Computed values

Crystal & Case & Method & Remark & C_Q (e²qQ/h) of ⁷¹Ga [MHz] & Asymmetry parameter of the nuclear quadrupole interaction \\
\hline
amorphous Ga-Zn oxide (Ga:Zn = 2:1) & Ga atom (neighbours O at 1.93, 1.97, 1.98, 2.02 and 2.19 Å; H at 1.67 Å; nearest metal Ga at 2.81 Å; 1.67 Å from the defect) at interstitial H (charge -1; as H on metal; nearest metals Ga at 1.7 Å, Zn at 1.8 Å, Ga at 2.2 Å, Zn at 3.0 Å and Ga at 3.1 Å) & HSE06 on r2SCAN geometries & such values missed their lab check; a learned potential made the glass; usually not the lowest form at this charge & 14.3 & 0.41 \\